DFT results

Q: What does r²SCAN+rVV10 give for Fm-3m PaN(100) on R-3c AlF3(01-12)?
A: The shortest distance across is 2.38 Å and the interface dipole is -1.91 eV.

Task: estimate the r²SCAN with HSE06 band edges result for YNi on InAlP2(110) (remark: this method failed its lab check).
Answer: electron barrier 0.92 eV and hole barrier 1.31 eV

Task: estimate the r²SCAN+rVV10 result for tetragonal TiAlN2(001) [rock salt (100)] on hexagonal CuI(10-10).
Answer: shortest distance across 1.85 Å and interface dipole -2.26 eV

Q: What does r²SCAN with HSE06 band edges give for the interface between Ti3Pt and diamond(100) (remark: this method failed its lab check)?
A: The electron barrier is 3.34 eV and the hole barrier is 1.96 eV.

Q: What does r²SCAN+rVV10 with HSE06 band edges give for the fluorite-type NiSi2(111)/monazite NdPO4(010) contact (remark: this method failed a lab check: a barrier's change between two metals on one substrate; 4f levels left out)?
A: The electron barrier is 3.03 eV and the hole barrier is 4.49 eV.

Q: What does r²SCAN+rVV10 give for orthorhombic NiSi(001) on tetragonal RbAlF4(001)?
A: The shortest distance across is 3.34 Å and the interface dipole is 0.77 eV.

Q: What does r2SCAN give for the interface between Hf2Au and AlGaAs2(001)?
A: The interface energy is 0.46 J/m².

Q: What does HSE06 + spin-orbit coupling give for the interface of Ga0.5625In0.4375P with AlSb0.1875As0.8125, coherently strained to (001)-oriented GaAs?
A: The electron barrier from the first layer into the second is -0.113 eV, the hole barrier from the first layer into the second is -0.307 eV, the calculated first layer's gap is 1.955 eV and the calculated second layer's gap is 1.535 eV.

Q: What does r²SCAN+rVV10 give for tetragonal TaAs(103) on hexagonal Nd2O3(0001)?
A: The shortest distance across is 1.89 Å and the interface dipole is 1.54 eV.

Task: estimate the r²SCAN+rVV10 result for tetragonal Ni2B(101) on monoclinic BiScO3(010).
Answer: shortest distance across 1.36 Å and interface dipole 0.96 eV

Q: What does r²SCAN with HSE06 band edges give for the interface between Au and BAs(001) (remark: this method failed a lab check: a barrier's change between two contacts on one III–V crystal; this method failed a lab check: a barrier's change between two nitrides or other such compounds on Si or Ge)?
A: The electron barrier is 1.21 eV and the hole barrier is 0.55 eV.

Q: What does HSE06 give for P_Si substitutional defect at the Si(001)-SiO2 interface, rough-interface model (incorporated dose: 1.69x10^14 at/cm2) (remark: another sort of site lies lower; a nearly equal site gives another shift; an idealized interface; this method failed its lab check)?
A: The segregation energy (from the interior of Si) is -0.10 eV.

Q: What does r²SCAN+rVV10 give for Td-WTe2(001) on tetragonal InGaSb2(100) [zincblende (110)] (remark: this method failed a lab check: work of separation)?
A: The work of separation is 0.31 J/m².

Task: estimate the r²SCAN with HSE06 band edges result for the interface between Ga and AlGaSb2(110) (remark: this method failed a lab check: a barrier's change between two contacts on one III–V crystal; this method failed a lab check: a barrier's change between two nitrides or other such compounds on Si or Ge).
Answer: electron barrier 0.60 eV and hole barrier 0.25 eV

Task: estimate the r2SCAN result for V5Si3 on Si(110), with segregated P.
Answer: interface energy 1.26 J/m²

Task: estimate the r²SCAN+rVV10 result for trigonal CaZn2P2(0001) on InSe(0001) (P-6m2).
Answer: work of separation 0.45 J/m², shortest distance across 2.75 Å and interface dipole 0.48 eV